{"compound": "Al2 O7 Si2", "space_group": "P2₁/c, no. 14", "method": "LDA", "conduction-band effective mass [m₀]": 0.43}
{"compound": "scheelite-type calcium molybdate", "system": "+1.6% biaxial strain in the (100) plane, other dimensions held", "method": "HSE06", "conduction-band effective mass [m₀]": 2.24}
{"compound": "ordered YGa₀.₅Al₀.₅N₂", "space_group": "C2/m, no. 12", "system": "+1% uniaxial strain along [010], other dimensions held", "method": "r2SCAN", "remark": "doubtful", "conduction-band effective mass [m₀]": 0.39}
{"compound": "Mg1 O3 Sn2", "space_group": "Pmn2₁, no. 31", "system": "+2% biaxial strain in the (001) plane, other dimensions held", "method": "r2SCAN", "remark": "doubtful", "conduction-band effective mass [m₀]": 0.51}
{"compound": "C4H10", "space_group": "P21/c", "method": "r2SCAN+D3(BJ)", "remark": "doubtful", "conduction-band effective mass [m₀]": 1.90}
{"compound": "magnesium tetraboride", "space_group": "Pnma, no. 62", "method": "mBJ", "conduction-band effective mass [m₀]": 0.47}
{"compound": "ordered GaTe₀.₂₅S₀.₇₅", "space_group": "Pm, no. 6", "system": "+1.12% shear strain between [100] and [010]", "method": "r2SCAN+D3(BJ)", "remark": "doubtful", "conduction-band effective mass [m₀]": 0.26}
{"compound": "ordered Ba₀.₂₅Sr₀.₅Ca₀.₂₅Hf₀.₅Ti₀.₅O₃", "space_group": "R3m, no. 160", "method": "r2SCAN+rVV10", "remark": "doubtful: the result may have an error that comes from the set-up or the analysis", "conduction-band effective mass [m₀]": 0.97}
{"compound": "Ga7P3As3Sb", "space_group": "Imm2", "method": "PBEsol", "conduction-band effective mass [m₀]": 0.05}
{"compound": "La2 O6 W1", "space_group": "Pmn2₁, no. 31", "method": "HISS", "conduction-band effective mass [m₀]": 1.41}
{"compound": "6H-zinc sulfide", "space_group": "P6₃mc, no. 186", "system": "+1.5% uniaxial strain along [11-20]", "method": "HSE06", "conduction-band effective mass [m₀]": 0.20, "experimental value": "unstrained ZnS (phase not stated): electron mass 0.28 m_e (at Γ)"}
{"compound": "BaSrHf2O6", "space_group": "P4/mmm", "method": "mBJ", "conduction-band effective mass [m₀]": 0.55}
{"compound": "C₂₀H₁₆Br₂", "space_group": "P1̄, no. 2", "system": "-1.5% biaxial strain in the (001) plane", "method": "HSE06+D3", "conduction-band effective mass [m₀]": 1.62}
{"compound": "ordered Mg₀.₂₅Cd₀.₂₅Zn₀.₅Se", "space_group": "I4̄2m, no. 121", "method": "LDA", "conduction-band effective mass [m₀]": 0.10}
{"compound": "Be3 Cd2 S5", "space_group": "I4̄m2, no. 119", "method": "revTPSS", "conduction-band effective mass [m₀]": 0.25}
{"compound": "lanthanum lutetium oxide", "space_group": "P3m1, no. 156", "system": "+1.6% biaxial strain in the (11-20) plane, other dimensions held", "method": "vdW-DF-C09", "conduction-band effective mass [m₀]": 1.09}
{"compound": "ordered H₃In₀.₅Ga₀.₅NF₃", "space_group": "Cm, no. 8", "system": "+2% biaxial strain in the (001) plane, other dimensions held", "method": "r2SCAN", "conduction-band effective mass [m₀]": 0.56}
{"compound": "H12 O9 Te1 Zn1", "space_group": "R3, no. 146", "method": "LDA", "conduction-band effective mass [m₀]": 1.67}
{"compound": "Cd1 Sn1 Te4 Zn2", "space_group": "I4̄, no. 82", "method": "PBEsol", "remark": "doubtful: the gap is so narrow that the bands may be inverted", "conduction-band effective mass [m₀]": 0.23}
{"compound": "tritin tetroxide", "space_group": "P2₁/c, no. 14", "system": "+1.5% uniaxial strain along [001]", "method": "LAK", "conduction-band effective mass [m₀]": 0.54}
{"compound": "Li4 P2 Zn1", "space_group": "R3̄m, no. 166", "method": "r2SCAN", "conduction-band effective mass [m₀]": 0.67}
{"compound": "Ba1 Pb2 Te3", "space_group": "P3̄m1, no. 164", "system": "-1% biaxial strain in the (0001) plane", "method": "LDA", "conduction-band effective mass [m₀]": 0.17}
{"compound": "K1 Na2 P1", "space_group": "Pmmn, no. 59", "method": "r2SCAN", "conduction-band effective mass [m₀]": 0.15}
{"compound": "C4H2N4S4", "space_group": "C2/c", "method": "r2SCAN+D3(BJ)-ATM", "conduction-band effective mass [m₀]": 3.10}
{"compound": "C₃H₅N₉", "space_group": "P1̄, no. 2", "system": "-1% biaxial strain in the (001) plane", "method": "r2SCAN", "conduction-band effective mass [m₀]": 2.34}
{"compound": "CaAl2S4", "space_group": "I422", "system": "-1.6% uniaxial strain along [100]", "method": "HSEsol", "conduction-band effective mass [m₀]": 0.45}
{"compound": "Cu1 Sc3 Se7 Si1", "space_group": "P6₃, no. 173", "method": "PBEsol", "conduction-band effective mass [m₀]": 0.51}
{"compound": "CaPb2S3", "space_group": "I4/mmm", "method": "LDA", "conduction-band effective mass [m₀]": 0.28}
{"compound": "C₁₀H₈N₂S", "space_group": "P1̄, no. 2", "system": "at 1.5 GPa", "method": "r2SCAN+D3(BJ)", "conduction-band effective mass [m₀]": 2.39}
{"compound": "pyrite titanium dioxide", "method": "MS2", "conduction-band effective mass [m₀]": 0.81, "experimental value": "TiO2 (anatase, I41/amd): electron mass 1 m_e (approximate)"}
{"compound": "C2 N4 O4 S3", "space_group": "C2/c, no. 15", "system": "at 1.5 GPa", "method": "SCAN+rVV10", "conduction-band effective mass [m₀]": 2.96}
{"compound": "Au1 O2 Sr1", "space_group": "C2/m, no. 12", "method": "mBJ", "remark": "doubtful", "conduction-band effective mass [m₀]": 0.71}